First-principles data

* tetragonal Al₃As₂Sb (I4̄m2), neutral V_Al (next to 4 As), 54-atom cell: PBE+D3(BJ) (remark: doubtful: the moment doesn't fit the electron count, so bands are partly filled on this k-mesh) M_tot per cell 1.246 Bohr magnetons, highest spin moment of any atom 0.102 Bohr magnetons
* rhombohedral MgB₂TiO₆ (R3̄), neutral Mg_Ti, 40-atom cell: WC M_tot per cell 2 Bohr magnetons, highest spin moment of any atom 0.189 Bohr magnetons
* Ba3Ti2O7 (Fmm2), N substituting for O (site 3 of 3), 1 in 14: PBE M_tot per cell 1 Bohr magnetons, highest spin moment of any atom 0.283 Bohr magnetons
* tetragonal ZrTiO₄ (I4̄m2), neutral V_O (next to 2 Ti and 1 Zr), under +1.6% of biaxial strain in the (001) plane, 30-atom cell: RPBE M_tot per cell 1.998 Bohr magnetons, highest spin moment of any atom 0.385 Bohr magnetons